First-principles data

| crystal | symmetry | system | theory | remark | result |
|---|---|---|---|---|---|
| GeHfO3 | Amm2, No. 38 | - | GW (G0W0@PBE) | - | theoretical bandgap 3.55 eV |
| SnZrCa2O6 | P4/mmm, No. 123 | external pressure of 10 GPa | DFT-PBE | - | atomic volume 12.9 Å³/atom |
| ordered Ta0.5Nb0.5P | Imm2, No. 44 | [010] axis strained by +1%, remaining dimensions unchanged | DFT-PBEsol | without LO-TO splitting | highest phonon wavenumber at q = 0 (without LO–TO splitting) 397 cm-1 |
| MnCoAg2O4 | I-4m2, No. 119 | - | PBE+U | - | net magnetic moment μ 0.96 μ_B/atom |
| InGaNAs | R3m | +2% biaxial strain in the (11-20) plane | DFT (LDA) | - | average DOS within approximately ±0.2 eV of the Fermi level 0.326 states/eV per atom; total energy per atom referenced to zero strain 5.426 meV/atom; mean in-plane normal stress in the tension-positive convention 2.176 GPa |
| Nb7ZrN8 | C2/m, No. 12 | (010)-plane biaxial strain: +1% | DFT-r2SCAN | - | average DOS within approximately ±0.4 eV of the Fermi level 0.362 states/eV per atom |
| ZrOS | P213 | +2.25% biaxial strain in the (001) plane, other dimensions held | PW91 | - | electron band mass 1.02 m₀ |
| FeNi | C2/m, No. 12 | [010] axis strained by +3%, remaining dimensions unchanged | DFT-PBE | - | ⟨d_NN⟩ 2.519 angstrom; shortest Fe nearest-neighbour distance 2.512 angstrom; d_max from Fe to its first coordination shell 2.584 angstrom |
| Pb2InTaO6 | I4/m | - | DFT-PBEsol | - | electron band mass 0.30 m₀ |
| LiPb | Fd-3m | on the lattice of LiIn | RPBE | - | theoretical bandgap 0.00 eV |
| AlGa5In2P8 | P3m1, No. 156 | - | PET-OMAD-S (machine-learned potential) | - | elastic stiffness coefficient c44 32.31 GPa |
| CdAl13Co2 | Amm2, No. 38 | (001)-plane biaxial strain: +1% | DFT-PBE | - | atomic volume 16.6 Å³/atom |